Simulation summary

formula; system; functional; remark; Mo 3d5/2 BE (vs. E_F, one-point calibration to experiment) [eV]; Mo 3d5/2 BE shift from the substrate signal [eV]; initial-state term of ΔE_B(Mo 3d5/2) relative to the substrate line [eV]; Mo 3d5/2 XPS shift due to final-state effects, measured from the substrate's own peak [eV]
Mo(110), with half a layer of O in threefold hollows (2×1); "surface Mo atom (bonded to O and 10 Mo, and to S of the adsorbate; 1.1 Å below the adsorbate-free surface's top heavy atom) beside intact adsorbed H2S, coverage 0.89 per nm²"; r2SCAN ΔSCF on r2SCAN+rVV10 geometries; at best metastable, as a reacted form is lower; 228.07; 0.17; 0.32; -0.15